Simulation summary

crystal	space group	method	remark	result
Ba<sub>3</sub>Bi<sub>2</sub>F	Cmcm, #63	r2SCAN+rVV10	-	Fermi-level DOS including spin-orbit effects 0.26 per eV per atom
Bi2NiPtO6	R3	r2SCAN+U	-	stiffness coefficient c<sub>11</sub> 229 GPa; stiffness coefficient c<sub>12</sub> 145 GPa; stiffness coefficient c<sub>13</sub> 82.6 GPa; stiffness coefficient c<sub>33</sub> 137 GPa; stiffness coefficient c<sub>44</sub> 62.1 GPa; stiffness coefficient c<sub>14</sub> -4.1 GPa
YGeF<sub>7</sub>	P2<sub>1</sub>, #4	r2SCAN shifted to the HSE06 gap	-	photon energy hν at the 1 per micron onset of direct absorption 8.77 eV; theoretical absorption edge offset above E<sub>g</sub> 0.18 eV; photon energy hν at the 10 per micron onset of direct absorption 9.29 eV; direct absorption coefficient at 589 nm 0.00 per μm; maximum theoretical PV efficiency for a 0.5-micrometer-thick absorber (direct absorption only) 0.0 %
HfNiRhIr	Pmmm	DFT-r2SCAN	-	theoretical band gap 0.00 eV
Rb<sub>4</sub>La<sub>3</sub>CeO<sub>8</sub>	R-3m, #166	r2SCAN+U	-	net magnetization 0.037 T
Ca2MnPd4As3	P-4m2	DFT-r2SCAN	-	ω<sub>p</sub> 3.02 eV; √⟨v_F²⟩ 3.70 ×10⁵ m/s; ρ<sub>0</sub> × λ 21.2 ×10⁻¹⁶ Ω m²; plasma frequency along the direction where it is lowest 2.99 eV; plasma frequency along the direction where it is highest 3.09 eV; resistivity–mean free path product along the best axis 20.8 ×10⁻¹⁶ Ω m²
C<sub>15</sub>H<sub>18</sub>Cl<sub>2</sub>O<sub>3</sub>	P-1, #2	r2SCAN+rVV10	-	density-of-states mass of conduction electrons 4.6 m_0; N<sub>c</sub> at 300 K 2.5e+20 cm^-3; energy of the next conduction band above the lowest one 0.02 eV; effective mass (holes) 13 m_0; hole density-of-states effective mass 10 m_0; effective density of states in the valence band at 300 K 8.1e+20 cm^-3
HfFeB<sub>4</sub>	Cmmm, #65	DFT-r2SCAN	metallic, and in good metals electrons carry most of the heat	Pugh ratio (K/G) 1.16; longitudinal sound velocity 7.53 km/s; v<sub>t</sub> 4.77 km/s; mean acoustic wave velocity 5.24 km/s; Debye temperature T<sub>D</sub> 762 K; κ<sub>min</sub> 2.3 W/mK
Li<sub>2</sub>NiCr(PO<sub>4</sub>)<sub>2</sub>	P2<sub>1</sub>/m, #11	r2SCAN+U	-	magnetic moment 0.00 μB per atom
C<sub>12</sub>H<sub>8</sub>Br<sub>2</sub>CoN<sub>4</sub>	P-1, #2	r2SCAN+rVV10	-	theoretical V(∂E<sub>g</sub>^dir/∂V) 2.09 eV; logarithmic volume derivative of the magnetic moment 0.04; bulk modulus 10.4 GPa
Sr<sub>2</sub>CrPt<sub>4</sub>Ga<sub>3</sub>	P-4m2, #115	DFT-r2SCAN	-	ω<sub>p</sub> 2.57 eV; √⟨v_F²⟩ 3.17 ×10⁵ m/s; ρ<sub>0</sub> × λ 26.2 ×10⁻¹⁶ Ω m²; plasma frequency along the direction where it is lowest 2.47 eV; plasma frequency along the direction where it is highest 2.62 eV; resistivity–mean free path product along the best axis 23.7 ×10⁻¹⁶ Ω m²
Pd5Bi	Cmme	DFT-r2SCAN	-	interband part of Im ε(ω) at a photon energy of 0.5 eV 93; interband part of Im ε(ω) at a photon energy of 0.75 eV 68; interband part of Im ε(ω) at a photon energy of 1 eV 52; interband part of Im ε(ω) at a photon energy of 1.25 eV 41; interband part of Im ε(ω) at a photon energy of 1.5 eV 32; interband part of Im ε(ω) at a photon energy of 2 eV 21